DFT results

Formula, Case, Method, Remark, Result
Si(110) covered by a monolayer of hydrogen (one atom bound to each uppermost Si), "reaction Si-H* + BCl3 → Si-Cl* + BHCl2, 1.25 nm² surface unit cell", r²SCAN+rVV10, -, "length of the Si-Cl bond created by the reaction, measured in the product 2.09 Å"
a-InGaO (In:Ga = 1:1), "O atom (bonded to 1 In and 2 Ga at 1.86 to 2.19 Å), defect-free quenched configuration #1", r²SCAN with semicore states, such values missed their lab check; a learned potential made the glass, oxygen-17 quadrupolar coupling C_Q 5.19 MHz
W(110) (clean surface), "reaction Hf(MeCp)2Me(OMe) → C14H19HfO* + H* (by C-H scission; Hf(MeCp)2Me(OMe) = methoxo(methyl)bis(methylcyclopentadienyl)hafnium) at a full inhibitor layer of acetylacetone (enol) (bound by Hacac → C5H7O2* + ½ H2; 2.7 per nm²), 10 Pa gas pressure, 1.48 nm² cell", transition-state theory on rev-vdW-DF2//r²SCAN+rVV10, not checked against measurements; an unconfirmed saddle; with estimated vibrations, "Arrhenius activation energy of the reaction from the adsorbed state at 250 °C 1.58 eV; log10 of the surface reaction rate constant relative to the adsorbed state, k in s⁻¹, T = 250 °C -4.6; log10 of the reverse rate constant in s⁻¹ at 250 °C 5.4; log10 of the reactive uptake coefficient at 250 °C -17.8"
freestanding Al2O3 thin film with (100) surfaces and 3 cation layers derived from the bulk θ structure (C2/m), "indexed with a = 11.8 Å, b = 2.9 Å, c = 5.6 Å, no adsorbates", r²SCAN+rVV10, this method missed its lab check, interlayer relaxation between cation layers 1 and 2 relative to the bulk (numbered from the surface with the higher vacuum level) 3.2 %; interlayer relaxation between cation layers 2 and 3 relative to the bulk (numbered from the surface with the higher vacuum level) 0.1 %
clean Si(001)-2×1, "reaction SiH3CH3(g) → SiH2CH3* + H* (dissociative adsorption) at the two atoms of one dimer (bare Ge and bare Ge), 2.36 nm² cell", transition-state theory on RPBE//r²SCAN+rVV10, r2SCAN+rVV10 missed its lab check on barriers, "log10 r (r in s⁻¹ per free site), from the gas phase at 1 Torr and 400 °C -3.3; log10 r (r in s⁻¹ per free site), from the gas phase at 1 Torr and 600 °C -2.0; log10 r (r in s⁻¹ per free site), from the gas phase at 1 Torr and 800 °C -1.2; log10 r (r in s⁻¹ per free site), from the gas phase at 1 Torr and 1000 °C -0.5"
unmodified anatase TiO2(101), surface unit cell of 1.16 nm², r²SCAN+rVV10, -, "energy of the highest occupied electronic state in the slab's upper half, with the vacuum level at zero -7.74 eV; conduction band minimum of the slab's upper half relative to vacuum -5.00 eV"
clean Mo(110) slab, "etch step HF(g) → F (on 3 Mo) + H (on 3 Mo) (HF breaking its H-F bond), surface unit cell of 1.12 nm²", RPBE//r²SCAN+rVV10, not checked against measurements, barrier height measured from the adsorbed state 0.16 eV; TS energy relative to separated reactants 0.13 eV; energy barrier for the back reaction 1.59 eV
a-InGaZnO4 (cooling rate 3 K/ps), "O atom (bonded to 3 In and 1 Zn; 3.29 Å from the defect) at interstitial H (charge +1; as a hydroxyl; nearest metals Zn at 2.6 Å, Ga at 2.6 Å, Zn at 2.7 Å, In at 2.8 Å and In at 3.2 Å)", r²SCAN, "not checked against measurements; a learned potential made the glass; includes a lasting rearrangement of the glass; without the cell's charged background, about 0.2 eV higher per unit of positive charge; with the core hole its sign may differ", "O 1s binding energy shift in the initial-state approximation, relative to the O mean in the pristine film 0.39 eV; initial-state contribution to the O 1s binding energy shift, referenced to the same atom with no defect present 0.10 eV"